Simulation summary

VZn2 (#63); r2SCAN; average V Bader charge 0.55 e; average Zn Bader charge -0.27 e
La2Co2Rh3B4 (#69); r2SCAN; average La Bader charge 1.51 e; average Co Bader charge -0.16 e; average Rh Bader charge -0.43 e; average B Bader charge -0.36 e
LaMg2Ga (#63); r2SCAN; average La Bader charge 1.12 e; average Ga Bader charge -2.89 e
Tl2TiI5Br (#107); r2SCAN+rVV10; average Tl Bader charge 0.71 e; average Ti Bader charge 1.77 e; average I Bader charge -0.52 e; average Br Bader charge -0.58 e
C22H25NO5S (#1); r2SCAN+rVV10; average C Bader charge 0.24 e; average H Bader charge 0.07 e; average O Bader charge -1.17 e; average N Bader charge -1.29 e; average S Bader charge 0.13 e
Zr6MoRu5 (#65); r2SCAN; average Zr Bader charge 1.47 e; average Mo Bader charge -1.00 e; average Ru Bader charge -1.56 e
CsAgCo2Cl6 (#15); r2SCAN+U+rVV10; average Cs Bader charge 0.87 e; average Ag Bader charge 0.64 e; average Co Bader charge 1.23 e; average Cl Bader charge -0.66 e
Rb2SrCdBi2 (#26); r2SCAN+rVV10; average Rb Bader charge 0.68 e; average Sr Bader charge 1.39 e; average Cd Bader charge 0.06 e; average Bi Bader charge -1.41 e